compound; functional; remark; high-frequency relative permittivity (ε∞); static dielectric constant ε0
amorphous 76.5SiO2-23.5Al2O3 (mol%); r2SCAN+rVV10; a learned potential made the glass; 2.23; 4.76